Calculated properties

H atom elimination from NHCl upon gas-phase electron capture to leave the NCl⁻ anion by PBE0-D3(BJ)//ωB97X-D3(BJ) (remark: not checked against measurements) → E_th (thermochemical, 0 K) 2.64 eV
Fe–F bond scission on electron attachment to gas-phase FeF giving Fe⁻ and neutral F by B2GP-PLYP-D3(BJ)//ωB97X-D3(BJ) (remark: not checked against measurements; a ground state's spin is unsure) → E_th (thermochemical, 0 K) 4.53 eV
gas-phase dissociative electron attachment e⁻ + Rh(thd) → Rh + thd⁻, thd: 2,2,6,6-tetramethyl-3,5-heptanedionato by r²SCAN-D4//ωB97X-D3(BJ) (remark: not checked against measurements; a ground state's spin is unsure; an atom's spin-orbit lowering may be too small) → E_th (thermochemical, 0 K) 0.67 eV
the gas-phase ion-pair formation e⁻ + ZnCl(NMe2) → Zn(NMe2)⁺ + Cl⁻ + e⁻ by r²SCAN-D4//ωB97X-D3(BJ) (remark: not checked against measurements) → E_th (thermochemical, 0 K) 8.13 eV